{"compound": "BiSb5Te6", "space_group": "P3m1", "method": "PET-OMAD-S+D3(BJ) (machine-learned potential)", "single-crystal elastic constant C44 [GPa]": 43.70}
{"compound": "body-centered cubic niobium metal", "method": "DFT-PBEsol", "single-crystal elastic constant C44 [GPa]": 18.50, "lab value": "C44 28.7 GPa (bcc, single crystal, adiabatic)"}
{"compound": "Ag1 Al3 Ni1", "space_group": "P3m1", "method": "SevenNet-l3i5 (machine-learned potential)", "single-crystal elastic constant C44 [GPa]": 33.83}
{"compound": "ScTi6Ta", "space_group": "P-6m2", "method": "PET-OMAD-S (machine-learned potential)", "single-crystal elastic constant C44 [GPa]": 32.03}